[r2SCAN] SnAu3Sr [I4mm]: states at the Fermi level = 0.43 per eV per atom
[r2SCAN] MoV12Ge3 [Pmmm] (remark: metallic, and in good metals electrons carry most of the heat): bulk over shear modulus = 2.38, longitudinal sound speed = 6.59 km/s, transverse sound speed = 3.42 km/s, mean sound speed = 3.83 km/s, Debye temperature = 480 K, minimum lattice thermal conductivity = 1.3 W/(m K)